Within r2SCAN, orthorhombic calcium gallium silicide Ca2GaSi3 (No. 25) is found to have an enthalpy of formation of -0.44 eV atom⁻¹.